First-principles data

amorphous phase of GeSe, reaction Ge-Ge + H2S → Ge-SH + H-Ge of one molecule with one Ge-Ge bond, at the saddle point for a chosen 2.72 Å Ge–Ge bond whose attacked Ge is bonded to 2 Se and 1 Ge and whose leaving Ge is bonded to 2 Se and 2 Ge at 114°, 115° and 127° to it
functional: r2SCAN+rVV10
remark: a learned potential made the glass
Bader charge on Ge at the site of attack: 0.74 e
q_Bader(leaving Ge): 0.54 e
atoms-in-molecules (AIM) net charge of the molecule's sulfur: -0.29 e
AIM charge on the hydrogen atom being transferred: 0.03 e

amorphous phase of GeS2, reaction Ge-S + HBr → Ge-Br + H-S of one molecule with one Ge-S bond, reaction product at one 2.21 Å bond chosen for a low-energy saddle point, where the attacked Ge had 4 S neighbours and the leaving S had 2 Ge, its other bond lying at 99° to this one
functional: r2SCAN+rVV10
remark: a learned potential made the glass; the attacked bond doesn't fully break
Bader charge on Ge at the site of attack: 1.41 e
q_Bader(leaving S): -0.30 e
atoms-in-molecules (AIM) net charge of the molecule's bromine: -0.51 e
AIM charge on the hydrogen atom being transferred: 0.06 e

amorphous phase of GeSe2, reaction Ge-Se + H2O → Ge-OH + H-Se of one molecule with one Ge-Se bond, in the transition-state structure for one 2.34 Å bond of the attacked GeSe4 unit, selected for a low-energy TS, the leaving Se bridging 2 Ge at an angle of 103°
functional: r2SCAN+rVV10
remark: a learned potential made the glass; the highest of 2 saddles
Bader charge on Ge at the site of attack: 1.27 e
q_Bader(leaving Se): -0.66 e
atoms-in-molecules (AIM) net charge of the molecule's oxygen: -1.27 e
AIM charge on the hydrogen atom being transferred: 0.62 e